At the rev-vdW-DF2 level, TiSn2S3Se3 in P3m1 (at 0.5 GPa) shows a cell volume per atom of 22.8 Å3/atom. At the GGA-PBEsol level, Li1 O6 Ti1 V2 in Cm (ε_biax = -0.8% in the (100) plane) shows a cell volume per atom of 10.2 Å3/atom. At the GGA-PBEsol level, CuPt-type GaAs0.5Sb0.5 shows a ΔEf of -0.19 eV/atom. At the PW91 level, Ca1 Fe2 P2 in I4/mmm (at the lattice parameters of BaFe2P2) shows a DOS within ~0.2 eV of EF of 0.587 states/eV per atom. According to HSE, Cr1 N2 Nb1 in Imma has a magnetization M of 0.59 μB/atom. At the GGA-PBE level, TaWO4 in P-6m2 (remark: doubtful: it includes the strain energy of another functional's geometry) shows a ΔEf of -2.06 eV/atom. At the PET-OMat-S (machine-learned potential) level, erbium monosulfide in F-43m (ε_biax = -0.75% in the (001) plane) shows a strain energy Es of 0.652 meV/atom and an average in-plane normal stress (+ tensile, − compressive) of -0.549 GPa. According to PBE+D3(BJ), P4O3S3 in C2 has a cell volume per atom of 18.4 Å3/atom. At the HSE06@PBE level, ordered Ba0.5Sr0.5ZrO3 in I-42m shows a calculated smallest valence-to-conduction band gap at the same k-point of 5.340 eV. According to r²SCAN, an ultrathin sheet of Br1 Ge1 N1 (at the lattice parameters of TiNBr) has an ionization potential (IP) of 6.92 eV. At the LDA level, Mo2 Re1 S8 Ta1 in P2/m shows a DOS within ~0.4 eV of EF of 0.587 states/eV per atom. According to GGA-PBE, Al1 Ga5 N6 in P31m (ε_biax = -0.75% in the (0001) plane) has an out-of-plane strain normal to (0001) of 0.344 %. According to GGA-PBE, ordered Ta0.5Nb0.5 in P4/nmm (P4/nmm-ordered, unlike-pair fraction 25%) has a DOS within ~0.4 eV of EF of 1.363 states/eV per atom. According to GGA-PBEsol, Cd2 Mo1 O7 Si1 in Cm (remark: doubtful) has a me* of 3.72 m_0. At the GGA-PBE level, GeSc2Te4 in I-4m2 (remark: doubtful: the gap is so narrow that the bands may be inverted) shows a me* of 0.41 m_0. According to GGA-PBE, Ge1 Pt1 Zr1 in F-43m (remark: without LO-TO splitting) has an ω_max(Γ) of 201 cm⁻¹.